First-principles data

gas-phase ionizing electron–C2F5CH2OH collision yielding F + CF3CFCH2OH⁺ + 2e with the ion in a rearranged structure, parent molecule: 2,2,3,3,3-pentafluoro-1-propanol | B2GP-PLYP-D3(BJ)//ωB97X-D3(BJ) (remark: this method's mean absolute error is over its lab check's limit) | thermochemical threshold E_th(0 K): 13.29 eV
the gas-phase dissociative electron attachment e⁻ + InMe(OiPr) → InMe⁻ + OiPr | PBE0-D3(BJ)//ωB97X-D3(BJ) (remark: not checked against measurements) | thermochemical threshold E_th(0 K): 1.65 eV
gas-phase dissociative ionization e⁻ + HfCp2Me2 → HfCpMe2⁺ + Cp + 2 e⁻ | r²SCAN-D4//ωB97X-D3(BJ) (remark: not checked against measurements) | thermochemical threshold E_th(0 K): 10.22 eV
gas-phase dissociative ionization e⁻ + GeF4(NCMe) → GeF4⁺ + MeCN + 2 e⁻, NCMe: acetonitrile | B2GP-PLYP-D3(BJ)//ωB97X-D3(BJ) (remark: not checked against measurements) | thermochemical threshold E_th(0 K): 15.25 eV
electron-induced heterolytic cleavage CrOF2 → CrF2⁺ + O⁻ in the gas phase | PBE0-D3(BJ)//ωB97X-D3(BJ) (remark: not checked against measurements) | thermochemical threshold E_th(0 K): 13.00 eV
gas-phase dissociative electron attachment e⁻ + Co(OMe) → Co + OCH3⁻ | ωB97M-V//ωB97X-D3(BJ) (remark: not checked against measurements; a ground state's spin is unsure; spin-contaminated) | thermochemical threshold E_th(0 K): 1.63 eV
gas-phase dissociative electron attachment e⁻ + SnMe3F → SnMe2F + CH3⁻ | B2GP-PLYP-D3(BJ)//ωB97X-D3(BJ) (remark: not checked against measurements) | thermochemical threshold E_th(0 K): 2.95 eV
gas-phase dissociative ionization e⁻ + AlMe2(tBu) → AlMe(tBu) + CH3⁺ + 2 e⁻ | r²SCAN-D4//ωB97X-D3(BJ) (remark: not checked against measurements) | thermochemical threshold E_th(0 K): 13.38 eV